Computed values

When the K interstitial in GaP is calculated with r2SCAN (remark: this charge state isn't settled), the Q<sub>Bader</sub>(K), q = -1 is 0.63 e.